According to r²SCAN, a neutral W monovacancy (site 1 of 5) in ordered W0.625Mo0.375 [Pmm2, #25] (32-atom cell, W-rich growth conditions) has an E_form of 3.59 eV.
According to r²SCAN, a (010) slab of Ca2N2S [C2/c, #15] (5.8-Å-thick slab) has a specific surface energy of 0.70 J/m².
According to HSE06, a (100) slab of Sr2GdO4 [Pbam, #55] (12.2-Å-thick slab) (remark: doubtful: it includes the strain energy of another functional's geometry) has a specific surface energy of 1.24 J/m².
At the PBEsol level, a neutral Ca monovacancy in Sr5Ca2 [C2/m, #12] (28 atoms/cell) shows a mean density of states in a window of roughly ±0.4 eV centred on EF of 1.331 states/eV per atom.